First-principles data

According to r2SCAN+rVV10, a surface Pt atom (bonded to 8 Pt, and to Al of the adsorbate; level with the adsorbate-free surface's top heavy atom; one of 3 alike) beside the adsorbed product of the step AlMe2* → AlMe* + Me* (earlier: AlMe3 monomer dissociates at its bond to Me) on clean Pt(111) (coverage = 0.94/nm2) (remark: one Me had left the Al atom beforehand, which the equation doesn't show; the program warned about the relaxation's electronic state; the product may have lower forms) has a smallest bonded Pt–Pt distance of 2.75 Å, a maximum bond distance r_max(Pt–Pt) of 2.80 Å and a Pt–Al(ads) bond length of 2.69 Å.